First-principles data

Within r2SCAN+rVV10, a film of PtAl(110) [P2₁3] on Ca₃PN(110) [Pm3̄m] is found to have a shortest interatomic distance across the interface of 1.90 angstrom and an interface dipole of 3.07 eV. Within r2SCAN meta-GGA, S-doped CoSi₂/Si(001) interface, 7-fold model (S on Si site) (0.84 × 10¹⁴ atoms per square centimeter) (remark: another sort of site lies lower; an idealized interface; this method failed its lab check) is found to have a change in n-type Schottky barrier height (doped − undoped) of -0.09 eV. Within HSE06 with r2SCAN's spin-orbit shift, Mo0.5W0.5S2 on WSi2N4 is found to have a calculated energy gap of WSi₂N₄ of 2.730 eV and a calculated energy gap of Mo₀.₅W₀.₅S₂ of 2.051 eV. a film of Sn(101) [I4₁/amd] on TiSi₂(021) [Cmcm] was studied in r2SCAN+rVV10, where its interfacial work of separation equals 1.48 J m-2, its shortest interatomic distance across the interface equals 2.61 angstrom and its Φ(Sn) − Φ(TiSi₂) equals -0.58 eV. Within r2SCAN with HSE06 band edges, the crystalline Ir₃Al/amorphous HfSiO₄ interface, interfacial oxygen 7 nm⁻² (remark: a learned potential made the glass; doubtful) is found to have a p-type barrier height of 3.525 eV. Os(0001) on antifluorite-type Na₂O(111) was studied in r2SCAN+rVV10 (remark: this method failed a lab check: a work of adhesion's change between two substrates), where its interfacial work of separation equals 0.70 J m-2, its W_adh (upper limit 2 × metal surface energy) equals 0.70 J m-2 and its equilibrium wetting angle θ_eq equals 144 deg. Al on diamond(001) was studied in r2SCAN with HSE06 band edges (remark: this method failed its lab check), where its n-type barrier height equals 4.45 eV and its p-type barrier height equals 0.85 eV. In the lab, Al on C (diamond) shows a Schottky barrier for holes of 2.35 eV (single crystal, boron-doped p-type, thin Al2O3 interfacial layer assumed, internal photoemission). Within r2SCAN with HSE06 band edges, a WIr/SiGe(100) stack (remark: this method failed its lab check) is found to have an n-type barrier height of 0.78 eV and a p-type barrier height of 0.25 eV. the Ti₃C₂Cl₂–1L-MoSSe (S side down) interface was studied in r2SCAN+rVV10 with HSE06 band edges (remark: this method failed a lab check: a barrier's change between two contacts, against spectra), where its n-type barrier height equals 0.321 eV and its p-type barrier height equals 1.626 eV. a film of Mg₂Si(110) [Fm3̄m] on Sr₂GeSe₄(100) [Ama2] was studied in r2SCAN+rVV10, where its interfacial work of separation equals 0.71 J m-2, its shortest interatomic distance across the interface equals 2.64 angstrom and its interface dipole equals 1.37 eV. Within r2SCAN+rVV10, a film of TaC(100) [Fm3̄m] on HfO₂(111) [Fm3̄m] is found to have a shortest interatomic distance across the interface of 2.04 angstrom and an interface dipole of 0.14 eV. P-6m2 LiPd(0001) on R-3m Sb2Te3(0001) was studied in r2SCAN+rVV10, where its shortest interatomic distance across the interface equals 2.61 angstrom and its interface dipole equals 0.61 eV. Within HSE06 hybrid DFT, interfacial hydrogen interstitial in the CoSi₂(001)/Si₀.₅Ge₀.₅(001) contact (1.62 × 10¹⁴ atoms per square centimeter) (remark: a nearly equal site gives another shift; an idealized interface; the same calculation in r2SCAN failed its lab check) is found to have an electron Schottky barrier height of 0.73 eV and a hole barrier height of 0.20 eV. a film of RbO(011) [Immm] on MgMoN₂(0001) [P6₃/mmc] was studied in r2SCAN+rVV10, where its interfacial work of separation equals 0.80 J m-2, its shortest interatomic distance across the interface equals 2.03 angstrom and its interface dipole equals -3.19 eV. P63/mmc Ti(0001) on Cmcm InPO4(011) was studied in r2SCAN+rVV10, where its shortest interatomic distance across the interface equals 2.03 angstrom and its interface dipole equals -0.39 eV. Within r2SCAN+rVV10 with HSE06 band edges, GaAs(100) [F4̄3m] grown on Al₂O₃(100) [C2/m] is found to have a valence-band edge of GaAs above that of Al₂O₃ of 4.02 eV and a conduction-band edge of GaAs above that of Al₂O₃ of -1.31 eV. Measurements on the interface of GaAs with Al2O3 find a valence band offset of 3.67 eV (GaAs's edge is the higher, film, HR-XPS core-level) and a conduction band offset of 2.09 eV (Al2O3's edge is the higher, (100) face, ALD film on S-passivated n-GaAs, XPS and energy loss). Within dielectric-dependent PBE0, an amorphous Zr₀.₈Mg₀.₂O₁.₅₄N₀.₁₇/GaN stack (remark: a learned potential made the glass) is found to have a calculated gate dielectric bandgap of 5.017 eV. Within r2SCAN meta-GGA, the crystalline Nb₃ZrN₄/amorphous HfO₂ interface, interfacial oxygen 4.5 nm⁻² (remark: a learned potential made the glass) is found to have a metal work function after separation from the dielectric of 5.894 eV. LaN(100) [Fm3̄m] grown on SnO(001) [P4/nmm] was studied in r2SCAN+rVV10 with HSE06 band edges, where its valence-band edge of LaN above that of SnO equals 0.00 eV and its conduction-band edge of LaN above that of SnO equals 0.40 eV. Within r2SCAN with hybrid band edges, an amorphous Nb₀.₈Zr₀.₂O₂.₄/GaN stack (remark: a learned potential made the glass) is found to have a valence-edge offset (hole barrier) of 1.085 eV. Within r2SCAN meta-GGA, antimony sitting on arsenic or phosphorus sites where the In₀.₅Ga₀.₅As layer meets the underlying InP(001) (0.72 × 10¹⁴ atoms per square centimeter) is found to have an E_seg (relative to bulk InP) of -0.03 eV, an E_seg (relative to bulk In₀.₅Ga₀.₅As) of 0.04 eV and a change in the band offsets of In₀.₅Ga₀.₅As relative to InP of 0.00 eV. the crystalline Mo₃ZrC₄/amorphous Al₂O₃ interface, interfacial oxygen 7 nm⁻² was studied in r2SCAN meta-GGA (remark: a learned potential made the glass; this method failed its lab check), where its eWF equals 4.709 eV. Within r2SCAN meta-GGA, ScSi on Si(111), with segregated Pd is found to have an interface energy of 0.61 J m-2. Within r2SCAN+rVV10 with HSE06 band edges, monolayer MoS2 on Re(10-10) (remark: this method failed a lab check: a barrier's change between two contacts, against spectra) is found to have an n-type barrier height of 0.671 eV and a p-type barrier height of 1.406 eV.